First-principles data

Formula  Symmetry  Theory  Remark  E_form [eV per atom]
Pt₃Te₄Se₂  R3  SCAN+rVV10  -  -0.5
In₅Ga₂Sb₃As₄  R3m  HSE06  doubtful: it includes the strain energy of another functional's geometry  -0.3